First-principles data

| Formula | Symmetry | Case | Method | Remark | Result |
|---|---|---|---|---|---|
| gaseous TiCl2(OH)2 | - | name: dichlorodihydroxotitanium | B2GP-PLYP-D3(BJ)//ωB97X-D3(BJ) | not checked against measurements | IE_v 11.17 eV; adiabatic ionization potential 10.52 eV; electron affinity (vertical) 0.95 eV; adiabatic electron affinity 1.71 eV; VDE (anion) 2.32 eV |
| α-cristobalite SiO$_2$(101) surface with a single-silanol density of 4.9 nm⁻² | - | reaction O-Sn(NMe2)3* → O-Sn(NMe2)(NMeCH2)* + HNMe2 (hydrogen transfer between ligands; following O-H* + Sn(NMe2)4 → O-Sn(NMe2)3* + HNMe2; the grafted Sn is bonded to one O of the surface), slab model with a 1.63 nm² lateral cell | r2SCAN+rVV10 | not checked against measurements; other bonds change too | overall reaction energy, products separated -0.04 eV; reaction energy to the adsorbed products, before desorption -0.36 eV; desorption energy of the gas-phase product 0.32 eV |
| alpha-Al$_2$O$_3$ | - | Cu interstitial neighboring N on the O site, charge-state-specific ground-state geometry | HSE | not checked against measurements | lowest eigenvalue of the elastic dipole tensor in charge state 0 (positive for lattice expansion) 16.0 eV; second-largest principal component of the elastic dipole tensor for charge state 0 (positive if the defect expands the lattice) 17.9 eV; largest eigenvalue of the defect force-dipole tensor at charge 0 (positive when the defect expands the lattice) 25.8 eV |
| gaseous WOF4(AsH3)⁺ | - | doublet, cation of: (arsine)tetrafluorooxotungsten | ωB97X-D3(BJ) | - | tungsten–oxygen distance 1.657 Å; distance from the W centre to the nearest ligand F atom 1.825 Å; longest W–F distance from the central atom to a ligand 1.911 Å; tungsten–arsenic distance 3.904 Å; smallest ∠(As–W–F) 37 deg; largest ∠As–W–F 129 deg |
| Si(100)-(2×1), with one Cl on each dimer atom | - | etch step (*Si)2(*SiCl)SnCl + HCl(g) → (*Si)(*SiCl)SnCl2 + *SiH (HCl breaking the Sn-Si back bond; Sn in place of the reacting Si atom), 1.18 nm² cell | r2SCAN+rVV10 | this method missed its lab check on barriers; a higher saddle may lie on the way; a lower path may exist | reaction barrier measured from the adsorbed initial state 1.55 eV; transition-state energy relative to the separated reactants 1.34 eV; ΔE‡_rev 1.18 eV; overall reaction barrier, taken as the greatest climb from any state to one after it 1.55 eV |
| SiO$_2$ (amorphous, Si:OH = 6:1, model formula Si$_{36}$O$_{75}$H$_6$) | - | reaction Si-O + NH3 → Si-NH2 + H-O of one molecule with one Si-O bond, single site picked for low TS energy, d(Si–O) = 1.64 Å, attacked Si coordination 4 O, leaving O coordination 2 Si, ∠Si–O–Si = 120°, results at the TS | r2SCAN+rVV10 | the glass is a bond-switching model | magnitude of the imaginary frequency with all other glass atoms fixed 97 cm⁻¹; d(Si–O) between the attacked and leaving atoms 2.53 Å; distance between the attacked Si and the N of the molecule 1.79 Å; interatomic distance between the reacting molecule's N and the migrating H 1.10 Å; interatomic distance between the departing O and the migrating H 1.47 Å |
| interstitial B atom at the Σ11 (113)[1-10] symmetric tilt boundary of fluorite-structured CoSi$_2$ | - | most stable site, solute coverage of 1 atom per 0.94 nm² | r²SCAN | - | solute-to-nearest-Co distance for the B solute 2.05 Å; solute-to-nearest-Si distance for the B solute 2.10 Å; atoms-in-molecules (AIM) charge of the B solute atom -1.36 e; B solute Voronoi volume 10.6 Å³ |
| reaction Sc(N(CH3)2)3(g) + 3 Al(CH3)3(g) → Al3Sc(s) + 3 CH3NCH2(g) + 3 C2H6(g) + 3 CH4(g) | - | - | r2SCAN+rVV10//rev-vdW-DF2 | this method missed its lab check, putting depositions too far uphill | E$_{elec}$(products) − E$_{elec}$(reactants) -1.15 eV; reaction Gibbs energy at 200 °C with all gaseous species at partial pressures of 1 bar -3.31 eV; reaction Gibbs energy at 300 °C with all gaseous species at partial pressures of 1 bar -3.76 eV; reaction Gibbs energy at 400 °C with all gaseous species at partial pressures of 1 bar -4.20 eV |
| single gas-phase pair of neutral Ga and Mo atoms | - | sign convention: + for a positive Mo end, state: lowest found | scalar-relativistic r2SCAN | - | μ at 2.2 Å separation 1.10 D; μ at 2.4 Å separation 1.25 D |
| silicon-doped HfO$_2$, antipolar orthorhombic phase (Pbca), dopant concentration 6.25% of cation sites | - | lattice-matched to the polar phase's (001) plane under -2% biaxial strain, own minimum-energy orientation, cation disorder from a single Hf$_{30}$Si$_2$O$_{64}$ SQS | LDA | not checked against measurements | computed E$_g$ (counting any defect levels) 3.82 eV |
| MoO(CH$_3$)Cl$_2$ on Mo(110) | - | - | optB88-vdW//rev-vdW-DF2 | the same calculation in rev-vdW-DF2 missed its lab check; a bond is so stretched that an adsorbate may be little more than its pieces; some starts fell apart, so it may be short-lived | reaction energy of formation from solid molybdenum and the gases CH$_4$, HCl, H$_2$O and H$_2$ -4.04 eV |
| bare Ru(0001) | - | tetrakis(dimethylamido)hafnium adsorbed on a full inhibitor layer of ethanethiol (bound by EtSH → C2H5S* + ½ H2; 6.3 per nm²), 1.57 nm² cell | optB88-vdW//r2SCAN+rVV10 | not checked against measurements | ΔE$_{ads}$ for the molecularly adsorbed state (negative = stable) -0.78 eV |
| amorphous Si3N4 with 4.3 NH2 and 4.3 NH per nm² | - | reaction MoOF4 → MoOF3* + F* at a full inhibitor layer of acetic acid (bound by AcOH + NH2* → C2H3O2* + NH3; 4.3 per nm²), 1.16 nm² cell | HSE06-D3(BJ)//r2SCAN+rVV10 | not checked against measurements; its edge-sharing tetrahedra may be unusually reactive; one patch of a glass that a learned potential made; other bonds change too; the slab has a lower form | ΔE$_{rxn}$ (separated reactants → adsorbed products) -1.36 eV |
| the reaction Al(CH3)2Cl* + CuI* → Al(CH3)2ClI* + Cu* on Al-terminated θ-CuAl2(001) | - | - | rev-vdW-DF2 | this method missed its lab check; only an estimate, as no saddle converged | barrier height from the separately adsorbed reactants 0.65 eV |
| single gas-phase pair of neutral Ne and Mn atoms | - | ΔE = E$_{pair}$ − ΣE_atom, lowest electronic state identified | scalar-relativistic Hartree-Fock | not checked against measurements | interaction potential at an internuclear distance of 0.9 Å 77.02 eV; interaction potential at an internuclear distance of 1 Å 51.13 eV; interaction potential at an internuclear distance of 1.1 Å 33.84 eV; interaction potential at an internuclear distance of 1.2 Å 21.94 eV; interaction potential at an internuclear distance of 1.3 Å 14.05 eV; interaction potential at an internuclear distance of 1.4 Å 9.121 eV |
| tetragonal (P42/nmc) HfO2 with Al on 12.5% of the cation sites and F on 6.25% of the anion sites | - | stress-free, one quasi-random Hf28Al4O60F4 cell | GGA-PBEsol | not checked against measurements; the tetragonal cell is distorted, and is tetragonal only on average; the cell is held, and may deform if free | ε$_∞$ (mean) 4.81 |
| the aqueous reaction H3PO4 + Si(OSiH3)4 → Si(OSiH3)3(OP(O)(OH)2) + SiH3(OH) | - | undissociated molecules at 1 mol/L in pure water, no explicit solvent | DLPNO-CCSD(T)/CBS//B3LYP-D4 plus ωB97M-V/SMD solvation | checked against only a few measurements | Gibbs free energy of reaction at 25 °C 16.2 kJ/mol |
| Ge-H scission by F⁻(aq) (SiGe model cluster: GeH(SiH$_3$)F-H) | - | 3 added explicit waters, c(etchant) = 1 mol/L, along the associative path | r2SCAN-D4/SMD//B3LYP-D4 | this method missed its lab check; ωB97M-V's barriers for Ge and SiGe are far above those from measured etch rates | maximum Gibbs energy rise from the reactants or any minimum to a later transition state at 25 °C 119.2 kJ/mol; log10(k$_{Eyring}$/s⁻¹) per bond at 25 °C with 1 mol/L etchant -8.1 |
| Ir | Fm-3m | stretched along [100] with all other stress components relaxed to a constant 2 GPa hydrostatic tension, stress and strain in excess of their hydrostatic values | r²SCAN | past the first instability in r2SCAN | spacing of the Ir-Ir neighbours stretched most by the load at 27.5% strain in tension 3.056 Å; spacing of the Ir-Ir neighbours stretched most by the load at 30% strain in tension 3.091 Å |
| W (110), bare | - | reaction Hf(NMe2)4 → C8H23HfN4* + H* (by C-H scission; Hf(NMe2)4 = tetrakis(dimethylamido)hafnium) at a full inhibitor layer of pyridine (bound by pyridine → C5H4N* + ½ H2; 4.7 per nm²), less one molecule per cell,, 1.48 nm² of surface per supercell | rev-vdW-DF2//r2SCAN+rVV10 | not checked against measurements; the inhibitors move aside, over an unknown barrier | transition-state energy relative to the separated reactants 0.58 eV; energy barrier with respect to the adsorbed state 1.49 eV; transition-state destabilization by the inhibitor (positive if raised), inhibited minus uninhibited surface at their respective best sites 3.62 eV; ΔE$_{rxn}$ (separated reactants → adsorbed products) 0.33 eV |
| gas-phase reaction InH2Et → InH + C2H6 | - | - | CCSD(T)//PBE0-D3(BJ) | not checked against measurements | enthalpy of activation at 298 K (one step) 220.9 kJ/mol |
| amorphous In-Ga-Zn oxide (In:Ga:Zn = 1:1:4) | - | Ga atom (bonded to 4 O at 1.81 to 1.87 Å), defect-free, quenched sample 1 | LAK on r2SCAN geometries | such values missed their lab check; a learned potential made the glass; the sign means little, as η is near 1 | ⁷¹Ga quadrupolar coupling constant C_Q 13.0 MHz |
| amorphous phase of In-Ga-Zn-O with 2:3:1 cation stoichiometry | - | O atom (bonded to 2 In and 1 Ga; 2.61 Å from the defect) at interstitial H (charge -1; as H on metal; nearest metals Ga at 1.6 Å, Zn at 1.7 Å, Ga at 2.5 Å, Ga at 3.0 Å and In at 3.0 Å) | r²SCAN | not checked against measurements; a learned potential made the glass; usually not the lowest form at this charge; includes a lasting rearrangement of the glass; without the cell's charged background, about 0.2 eV higher per unit of positive charge; with the core hole its sign may differ | O 1s binding energy shift without final-state effects, relative to the O average in the defect-free film -0.42 eV; initial-state oxygen 1s core-electron binding energy minus that of the same atom without the defect 0.25 eV |
| gas-phase reaction NbBr5 + H2O → NbBr4(OH) + HBr | - | - | transition-state theory on PBE0-D3(BJ) | not checked against measurements; the barrier from the reactants' complex may be much higher | base-10 logarithm of the per-molecule reaction rate in s⁻¹ at 200 °C and p(co-reactant) = 100 Pa 0.4; base-10 logarithm of the per-molecule reaction rate in s⁻¹ at 300 °C and p(co-reactant) = 100 Pa 0.8; base-10 logarithm of the per-molecule reaction rate in s⁻¹ at 400 °C and p(co-reactant) = 100 Pa 1.1 |
| wurtzite AlN with Y on 8.33% of the cation sites, with the dopants filling adjacent basal planes in turn | - | stress-free, Al44Y4N48 cell, single domain | LDA | the same calculation in r2SCAN+rVV10 missed its lab check | piezo coefficient d33 7.7 pm/V; piezo coefficient d31 -3.2 pm/V; piezo coefficient d15 -4.7 pm/V; effective piezoelectric coefficient d33,f of a clamped film along c 5.30 pm/V |
| polar orthorhombic (Pca21) Hf0.5Zr0.5O2 with Si on 6.25% of the cation sites | - | (001) film at -2% biaxial strain, one quasi-random Hf15Zr15Si2O64 cell, uniform polarization reversal with the polar and spacer layers swapping roles | GGA-PBEsol | not checked against measurements | energy barrier for polarization reversal 34.2 meV per formula unit; energy of the polarization-reversed state with respect to the starting state, for a fixed dopant arrangement -0.8 meV per formula unit; ferroelectric polarization P$_s$ along c, half of the total reversal 2P_s 49.3 μC/cm2 |
| hexagonal La2O3 | P-3m1 | Zr on La's site next to interstitial O, charge -1, C3 but nearly C3v symmetry, local vibrational mode: the 2nd highest of 2, mostly of atoms other than the defect's O | r²SCAN | - | fraction of the mode's kinetic energy on one O atom 2.43 Å from the defect O atom 0.31; fraction of the mode's kinetic energy on one O atom 3.01 Å from the defect O atom 0.17; fraction of the mode's kinetic energy on one O atom 3.00 Å from the defect O atom 0.17; squared amplitude of the normalized mass-weighted eigenvector on an O atom close to the defect 0.16 |
| hydrogen interstitial defect in amorphous In-Ga-Zn oxide of metal composition In:Ga:Zn = 2:1:1 | - | 171-atom cell, configuration 2 | DD-PBE0 | a learned potential made the glass; not checked against measurements | (+1/-1) CTL below the CBM (minimum-energy site for each charge, hydridic H only at -1) -0.55 eV; depth of the thermodynamic transition level ε(+1/-1) below the CBM, using the most stable site for each charge -0.07 eV |
| Ga$_2$O$_3$ (amorphous) | - | Ga atom (bonded to 4 O at 1.86 to 1.91 Å), no defects, quench #2 | r2SCAN with semicore states | such values missed their lab check; a learned potential made the glass | ⁷¹Ga quadrupolar coupling constant C_Q 9.1 MHz |
| HfF$_4$ (100) | - | reaction Hf* + F* + SiCl4(g) → HfCl* + SiFCl3(g) at a top Hf atom (originally bonded to 6 F), periodic surface cell, 1.52 nm² in area | ωB97M-V//r2SCAN+rVV10 | not checked against measurements | reaction energy of ligand uptake -0.30 eV |
| amorphous phase of In-Ga-Zn-O with 1:3:2 cation stoichiometry | - | Zn atom (bonded to 4 O; 3.42 Å from the defect) at interstitial H (charge -1; as H on metal; nearest metals Ga at 1.6 Å, Zn at 2.0 Å, Ga at 2.6 Å, Ga at 2.9 Å and Ga at 3.0 Å) | LAK on r2SCAN geometries | such values missed their lab check; a learned potential made the glass; usually not the lowest form at this charge | ⁶⁷Zn quadrupolar coupling constant C_Q 23.2 MHz |
| gas-phase dissociative electron attachment e⁻ + ZnCl(hmds) → Zn(hmds) + Cl⁻ | - | hmds: bis(trimethylsilyl)amido | r2SCAN-D4//ωB97X-D3(BJ) | not checked against measurements | thermochemical threshold at 0 K 1.03 eV |